tetragonal Ir₂GaAl (space group P4/mmm, tetragonal) was studied in PBEsol, where its magnetic moment equals 0.00 Bohr magnetons per atom. Within PBEsol, trigonal LiHf₃Re₂ (space group P3̄m1, trigonal) is found to have a magnetic moment of 0.00 Bohr magnetons per atom. Within r²SCAN+rVV10, trigonal V₆CN₂ (space group P312, trigonal) is found to have a magnetic moment of 0.00 Bohr magnetons per atom. monoclinic Ca₄PbTi₃O₁₂ (space group P2₁/c, monoclinic) was studied in PBEsol, where its magnetic moment equals 0.00 Bohr magnetons per atom. orthorhombic Hf₅ZnB₈ (space group Pmmm, orthorhombic) was studied in r2SCAN, where its magnetic moment equals 0.00 Bohr magnetons per atom. Within PBEsol, LiTa6C6F2 (space group P-4m2) is found to have a magnetic moment of 0.00 Bohr magnetons per atom. Within r²SCAN+U, tetragonal LiFeSi₂O₆ (space group P4₃, tetragonal) is found to have a magnetic moment of 0.00 Bohr magnetons per atom. Within r2SCAN, hexagonal Zr₃Ta₂SiB₈ (space group P6̄m2, hexagonal) is found to have a magnetic moment of 0.00 Bohr magnetons per atom. Within r2SCAN, orthorhombic MnFe (space group Pmma, orthorhombic) is found to have a magnetic moment of 0.00 Bohr magnetons per atom. Within r2SCAN, monoclinic Ca₂BiScO₆ (space group P2₁/c, monoclinic) is found to have a magnetic moment of 0.00 Bohr magnetons per atom. monoclinic TlY₂BiTa₂O₁₂ (space group P2/c, monoclinic) was studied in r2SCAN, where its magnetic moment equals 0.00 Bohr magnetons per atom. tetragonal YPaC₃ (space group P4/nmm, tetragonal) was studied in r2SCAN, where its magnetic moment equals 0.00 Bohr magnetons per atom. Within r2SCAN, orthorhombic BeGeN₂ (space group Pna2₁, orthorhombic) is found to have a magnetic moment of 0.00 Bohr magnetons per atom. Within r2SCAN, hexagonal Ti₆SnC₃ (space group P6₃/mmc, hexagonal) is found to have a magnetic moment of 0.00 Bohr magnetons per atom. Within r2SCAN, trigonal Cs₃ScNb₂O₈ (space group P3̄m1, trigonal) is found to have a magnetic moment of 0.00 Bohr magnetons per atom. Within r2SCAN, tetragonal Ta₅Ga₂N (space group I4/mmm, tetragonal) is found to have a magnetic moment of 0.00 Bohr magnetons per atom.